SrRhAl₆ (P4/mmm) was studied in DFT (r2SCAN), where its imaginary part of the interband dielectric function at 3 eV equals 13 and its imaginary part of the interband dielectric function at 5 eV equals 5.9.

Within DFT (r2SCAN), lanthanum orthoantimonate (P2₁/c) is found to have a B/G of 2.54, a compressional wave velocity of 5.89 km/s, a speed of sound (transverse waves) of 2.99 km/s, an average elastic wave velocity v_m of 3.36 km/s, a T_D of 417 K and a lower limit of lattice thermal conductivity of 1.2 W/mK.

Within DFT (r2SCAN), Ca₄Ag₂In (P6₃/mmc) is found to have a ħω_p (intraband, unscreened) of 2.77 eV, a minimum unscreened plasma energy over polarizations of 2.68 eV, a ħω of the lowest plasmon of 10.13 eV, a LSPR quality factor −ε′/ε″ (λ = 633 nm) of 1.2, a solar absorptance at zero transmittance of 33 % and a visible light transmittance of a 10 nm film of 50 %.

Within DFT (r2SCAN), Tm4RhIn (F-43m) is found to have a CIELAB lightness L* of 75, a color coordinate a* of 2, a b* (CIELAB color) of -7 and a chroma (C*_ab) of 8.

Rb₄LiPu₃O₁₂ (I4/m) was studied in r²SCAN+U, where its ⟨q_Bader⟩(Rb) equals 0.86 e, its ⟨q_Bader⟩(Li) equals 0.94 e, its ⟨q_Bader⟩(Pu) equals 2.71 e and its ⟨q_Bader⟩(O) equals -1.04 e.

Within DFT (r2SCAN), ScRh₂B₂ (I4/mmm) is found to have a ρλ along the worst axis of 13.9 ×10⁻¹⁶ Ω m².

V₄O₃F₉ (C2) was studied in r²SCAN+U, where its atomic volume equals 12.4 Å^3/atom.

HgInTeI (P3m1) was studied in r²SCAN+rVV10, where its valence-band hole effective mass within the ab plane equals 1.8 m_0 and its hole mass parallel to the c-axis equals 0.15 m_0.

Within r²SCAN+U, Ca₂CrWO₆ (P1̄) is found to have an on-site magnetic moment m_Cr of 2.33 Bohr magnetons.

MnNbTe₄ (P2/m) was studied in r²SCAN+rVV10, where its ⟨q_Bader⟩(Mn) equals 0.88 e, its ⟨q_Bader⟩(Nb) equals 1.31 e and its ⟨q_Bader⟩(Te) equals -0.55 e.

Within DFT (r2SCAN), Nb₂CoIrGe₂ (Pm) is found to have a ⟨q_Bader⟩(Nb) of 1.38 e, a ⟨q_Bader⟩(Co) of -0.81 e, a ⟨q_Bader⟩(Ir) of -1.51 e and a ⟨q_Bader⟩(Ge) of -0.21 e.

Within DFT (r2SCAN), Sc₄RhPd₂ (R3̄m) is found to have a shortest Sc–Pd distance of 2.78 Å and a shortest Sc–Rh distance of 2.81 Å.

Within DFT (r2SCAN), Ca₂NiZn₂ (Ibam) is found to have a reflectivity at 450 nm of 52 %, a reflectivity at 550 nm of 52 %, a reflectivity at 633 nm of 57 % and a reflectivity at 650 nm of 59 %.

Within DFT (r2SCAN), ZrTi₂Ni₄As₄ (Pm) (remark: metallic, and in good metals electrons carry most of the heat) is found to have a B/G of 2.17, a compressional wave velocity of 5.79 km/s, a speed of sound (transverse waves) of 3.09 km/s, an average elastic wave velocity v_m of 3.46 km/s, a T_D of 416 K and a lower limit of lattice thermal conductivity of 1.1 W/mK.

CaY₂Zn₄Si₄ (Immm) was studied in DFT (r2SCAN), where its average atomic basin volume of calcium from Bader analysis equals 13.4 Å3, its average atomic basin volume of yttrium from Bader analysis equals 16.4 Å3, its average atomic basin volume of zinc from Bader analysis equals 17.1 Å3 and its average atomic basin volume of silicon from Bader analysis equals 22.6 Å3.

Within DFT (r2SCAN), La₂Al₃Ge (P6̄m2) is found to have an atomic volume of 24.7 Å^3/atom.

K₂AuAsS₄ (P2₁/m) was studied in r²SCAN+rVV10, where its ⟨q_Bader⟩(K) equals 0.84 e, its ⟨q_Bader⟩(Au) equals 0.08 e, its ⟨q_Bader⟩(As) equals 1.18 e and its ⟨q_Bader⟩(S) equals -0.74 e.

Sr₂Cu₃InSn₄ (P4̄m2) was studied in DFT (r2SCAN), where its CIELAB lightness L* equals 77, its color coordinate a* equals -3, its b* (CIELAB color) equals 0.00 and its chroma (C*_ab) equals 3.

Within DFT (r2SCAN), CaYGa (P6₃/mmc) is found to have a ρλ along the worst axis of 129 ×10⁻¹⁶ Ω m².

The 119Sn Mössbauer spectrum of SrAgZnSn₂ (I4̄m2) was studied in DFT (r2SCAN), where its δ(Sn) relative to CaSnO₃ or SnO₂ equals 1.90 mm/s, its Mössbauer quadrupole splitting of tin equals -0.68 mm/s, its V_zz at the Sn nucleus equals 8.04 ×10²¹ V/m² and its Sn-site field-gradient asymmetry parameter equals 0.35.

RuPdGa₂ (Fm3̄m) was studied in DFT (r2SCAN), where its heat of formation equals -0.45 eV atom⁻¹.

TlInGa2I4 (P2/m) was studied in r²SCAN+rVV10, where its energy separation ΔE to the next valence band equals 0.38 eV.

ZrPdGa₅ (P4/mmm) was studied in DFT (r2SCAN), where its imaginary part of the interband dielectric function at 3 eV equals 18 and its imaginary part of the interband dielectric function at 5 eV equals 8.9.

La₃PtNTe (P2₁/m) was studied in r²SCAN+rVV10, where its real part ε_1 of the complex permittivity for 633 nm light equals 5.6 and its ε″(633 nm) equals 3.4.